Calculated properties

Crystal, Symmetry, Method, Permittivity at 633 nm (ε1), Permittivity at 633 nm (ε2)
Y3CuAl3Ge2, P-62m, r2SCAN meta-GGA, 1.6, 27
Sr2Pt4BiAs3, P-4m2, r2SCAN meta-GGA, -2.7, 12
LaMg2SnGe, I4mm, r2SCAN meta-GGA, 1.1, 20
antiperovskite Nd3InC, -, r2SCAN meta-GGA, 8.3, 20
Pd5Zn3, Pbam, r2SCAN meta-GGA, -8.7, 18
HfNi7As2, I4/mmm, r2SCAN meta-GGA, -5.2, 26
BaRhAl6, P4/mmm, r2SCAN meta-GGA, -1.9, 15
AuP3, Pmmn, r2SCAN meta-GGA, 14, 7.7
La4AuZn3, P4/mmm, r2SCAN meta-GGA, -5.6, 20
HfZrNiIr, F-43m, r2SCAN meta-GGA, -1.9, 8.3
La3Au4Ga2, C2/m, r2SCAN meta-GGA, -7.1, 15
Sr2Au5Zn2, P4/mmm, r2SCAN meta-GGA, -9.3, 14